Crystal  Space group  System  Functional  Remark  Result
Li2ZrF6  P-31m  +0.5% biaxial strain in the (0001) plane  DFT (LDA)  doubtful  harmonic mean of the directional hole effective masses 2.117 m_0
MoS4W  -  two-dimensional (2D) nanosheet, -2% uniaxial strain in its plane, at right angles to a shortest lattice vector  DFT (r2SCAN)  -  harmonic mean of the directional hole effective masses 0.473 m_0; strain energy 5.385 meV atom⁻¹; uniaxial stress (tension positive) -2.921 N/m
Ga4ScAlN6  Cm  -1.2% uniaxial strain along [001]  r²SCAN+D3(BJ)-ATM  doubtful  harmonic mean of the directional hole effective masses 0.783 m_0
BaCaO8W2  No. 82  at 15 GPa  SCAN  -  harmonic mean of the directional hole effective masses 1.661 m_0
AlGa2PAs2  Imm2  -  SCAN  -  harmonic mean of the directional hole effective masses 0.198 m_0
LuAlHfO5  Amm2  -  DFT-PBEsol  -  harmonic mean of the directional hole effective masses 1.747 m_0
α-caustic soda  No. 63  -  DFT (r2SCAN)  -  harmonic mean of the directional hole effective masses 1.474 m_0
C5Si4Sn  No. 160  -  DFT-PBE  -  harmonic mean of the directional hole effective masses 0.613 m_0
O6PbSrTi2  No. 25  -  DFT-PBEsol  doubtful  harmonic mean of the directional hole effective masses 1.429 m_0
LiHS (lithium bisulfide)  No. 26  -  PBE+D3(BJ)  -  harmonic mean of the directional hole effective masses 0.936 m_0
Au2ScGaSe4  P-3m1  -  r²SCAN+D3(BJ)  -  harmonic mean of the directional hole effective masses 0.474 m_0; VRH shear modulus G 15.14 GPa; Hill-averaged Young's modulus 42.06 GPa; elastic constant C11 74.80 GPa; elastic constant C12 31.85 GPa
K2CuSb  Cmcm  +1% biaxial strain in the (001) plane  DFT-PBEsol  -  harmonic mean of the directional hole effective masses 1.321 m_0
HfO8Ti2Zr  No. 6  -  RPBE  doubtful  harmonic mean of the directional hole effective masses 2.696 m_0
Ag2Cl6Sn  No. 225  on the lattice of K2SnCl6  DFT-PBEsol  doubtful  harmonic mean of the directional hole effective masses 1.524 m_0
thortveitite-type indium digermanate  No. 12  +2.4% uniaxial strain along [001], other dimensions held  PBE+D3  -  harmonic mean of the directional hole effective masses 1.360 m_0
BaCaHfO6Ti  No. 82  -  PW91  doubtful  harmonic mean of the directional hole effective masses 1.239 m_0
Pb2STe  Pmm2  -  DFT (r2SCAN)  doubtful  harmonic mean of the directional hole effective masses 0.145 m_0
Mg4O8SiSn  No. 216  -  vdW-DF-C09  doubtful  harmonic mean of the directional hole effective masses 3.663 m_0
C2SiTi  No. 156  +2.4% biaxial strain in the (0001) plane, other dimensions held  GLLB-SC  -  harmonic mean of the directional hole effective masses 0.655 m_0
As3O12RbSn2  No. 148  -  DFT-PBEsol  doubtful  harmonic mean of the directional hole effective masses 3.679 m_0
PbZr3O4F6  Fm-3m  at 12 GPa  r²SCAN+rVV10  -  harmonic mean of the directional hole effective masses 0.807 m_0
Al2PSb  No. 160  -3% uniaxial strain along [0001]  WC  -  harmonic mean of the directional hole effective masses 0.222 m_0
InN6Sc3Y2  No. 8  -1.2% biaxial strain in the (001) plane  DFT-PBE  -  harmonic mean of the directional hole effective masses 0.394 m_0; strain energy 4.694 meV atom⁻¹; mean biaxial stress (tension positive) -4.779 GPa
AgBr2K  No. 123  -  DFT-PBE  -  harmonic mean of the directional hole effective masses 2.241 m_0
Sb2Te3 (diantimony tritelluride)  -  two-dimensional (2D) nanosheet  DFT-PBE  doubtful  harmonic mean of the directional hole effective masses 0.500 m_0
NbO5Ta  No. 31  +3% biaxial strain in the (001) plane  DFT (LDA)  -  harmonic mean of the directional hole effective masses 2.148 m_0; strain energy 22.07 meV atom⁻¹; mean biaxial stress (tension positive) 8.299 GPa
β-trisilicon tetranitride  -  +2.4% uniaxial strain along [1-100]  GFN1-xTB (tight binding)  -  harmonic mean of the directional hole effective masses 1.742 m_0; strain energy 4.740 meV atom⁻¹; uniaxial tensile stress (negative in compression) 5.684 GPa
InGaZnO4 (indium gallium zinc oxide)  No. 160  -3% uniaxial strain along [11-20]  DFT-PBEsol  doubtful  harmonic mean of the directional hole effective masses 1.011 m_0
Nb2O10TaV  No. 6  -  DFT-PBEsol  -  harmonic mean of the directional hole effective masses 2.619 m_0
cubic strontium hafnium oxide  No. 221  -  DFT (r2SCAN)  doubtful  harmonic mean of the directional hole effective masses 1.288 m_0
GaMgO4Sc  No. 160  +4.5% uniaxial strain along [0001], other dimensions held  DFT-PBE  doubtful  harmonic mean of the directional hole effective masses 2.683 m_0
CdPbSSe  No. 156  -  DFT-PBE  -  harmonic mean of the directional hole effective masses 0.511 m_0